Calculated properties

NiHfS3 in P3m1; r2SCAN+rVV10; theoretical VBM–CBM gap: 0.00 eV
CoRhZrTe6 in P21/m; r2SCAN+rVV10; formation energy per atom: -0.54 eV/atom
NbFeB2 in Pnma; DFT-PBEsol; volume per atom: 9.5 Å³/atom
PdTaBO6 in Pna21; DFT-r2SCAN; formation energy per atom: -1.86 eV/atom
SnSb2O7 in Pnma; r2SCAN+rVV10; volume per atom: 11.7 Å³/atom
Al2ZrS5 in Cmcm; r2SCAN+rVV10; ρ: 2.61 g/cm3; E_hull (compound itself excluded from the hull): 72 meV atom⁻¹; cohesive energy of the solid: 4.99 eV/atom
CoGaAl in Cmcm; DFT-r2SCAN; ρ: 6.28 g/cm3; E_hull (compound itself excluded from the hull): 46 meV atom⁻¹; cohesive energy of the solid: 4.03 eV/atom; DOS at EF: 0.19 per eV per atom
Ti2SiS5 in P1; r2SCAN+rVV10; formation energy per atom: -1.29 eV/atom
MnPd2 in P-3m1; DFT-r2SCAN; formation energy per atom: -0.33 eV/atom
Li(CF4)3(PF6) in P-1; GW (G₀W₀@r2SCAN); theoretical VBM–CBM gap: 14.00 eV
KOsBeH7 in C2221; DFT-r2SCAN; volume per atom: 11.4 Å³/atom
Rh2GeS5 in P-6m2; r2SCAN+rVV10; net spin moment: 0.00 μ_B/atom
Nd2Fe3CoSi4 in C222; DFT-r2SCAN; ρ: 6.45 g/cm3; E_hull (compound itself excluded from the hull): 22 meV atom⁻¹; DOS at EF: 0.48 per eV per atom
TmB12C2 in Immm; DFT-r2SCAN (remark: 4f levels left out); theoretical VBM–CBM gap: 0.00 eV
MgRu2O6 in P42/mnm; DFT-HSE06; theoretical minimum direct energy gap: 1.45 eV
Ti2SnS6 in P-31m; rev-vdW-DF2; formation energy per atom: -1.00 eV/atom
Li2Fe3Si3 in P4/nmm; DFT-r2SCAN (remark: the magnetic order is undecided); net spin moment: 0.00 μ_B/atom
PdTa2O7 in C2/c; r2SCAN+rVV10; net spin moment: 0.00 μ_B/atom
MgSiO3 in P63/mmc, element: Si; r2SCAN-L; mean ²⁹Si NMR shielding: 420 ppm; site-to-site variation in ²⁹Si isotropic magnetic shielding: 0 ppm
TiCrGe in Pnma; DFT-r2SCAN; volume per atom: 15.2 Å³/atom
Sr4HfTiO8 in P4/mbm; the RPA on formation and cohesion (on r2SCAN's orbitals) (remark: from hcp Ti); formation energy from exact exchange plus RPA correlation (EXX+RPA): -3.39 eV/atom
CoGaGe2 in Cmcm; DFT-r2SCAN; max. atomic moment: 1.47 Bohr magnetons; saturation magnetization: 0.00 T; magnitude of the spin polarization at the Fermi level: 0.00 %
BiNbO4 in Imm2; DFT-r2SCAN; net spin moment: 0.00 μ_B/atom
LiNi3O4 in I41; r2SCAN+U; formation energy per atom: -1.35 eV/atom
Li26AgBi9 in P63/mcm; r2SCAN+rVV10; volume per atom: 20.9 Å³/atom
Ca2MgP2 in Cmc21; DFT-r2SCAN; shear modulus: 35 GPa; Young modulus: 86 GPa
Fe2AgGe in P-3; DFT-r2SCAN (remark: the magnetic order is undecided); max. atomic moment: 2.64 Bohr magnetons; saturation magnetization: 1.00 T; magnitude of the spin polarization at the Fermi level: 19 %; ferromagnetic stabilization energy relative to the lowest competing magnetic order: 0.0 meV per magnetic atom
BaFeInO4 in P21; r2SCAN+U; formation energy per atom: -2.20 eV/atom
Cu2Se3 in Cmc21; HSE06+D3; formation energy per atom: -0.08 eV/atom
Ti2VMoTe5 in P-1; r2SCAN+rVV10; net spin moment: 0.03 μ_B/atom
V3Te2Se in Pbcm; r2SCAN+rVV10; max. atomic moment: 2.48 Bohr magnetons; saturation magnetization: 0.00 T; ferromagnetic stabilization energy relative to the lowest competing magnetic order: -197 meV per magnetic atom
Ir2VO7 in C2/c; r2SCAN+rVV10; net spin moment: 0.11 μ_B/atom